Calculated properties

| Compound | Space group | Case | Theory | Remark | Result |
|---|---|---|---|---|---|
| platinum monosilicide | Pnma, no. 62 | silicon vacancy defect | PBEsol + defect scattering theory | not checked against measurements; the crystal distorts easily, so it may depend on the cell | isotropic average of the dilute-limit defect resistivity per at.% 16.5 μΩ cm per at.%; specific residual resistivity along the a axis (dilute limit) 15.8 μΩ cm per at.%; b-axis residual resistivity per atomic percent in the dilute limit 15.1 μΩ cm per at.%; c-axis residual resistivity per atomic percent in the dilute limit 18.7 μΩ cm per at.% |
| TiSi2 | Cmcm | off-center O on Si's site, the 4c Si site whose nearest neighbor is Si at 2.38 Å | LAK + defect scattering theory | not checked against measurements | isotropic average of the dilute-limit defect resistivity per at.% 40.0 μΩ cm per at.% |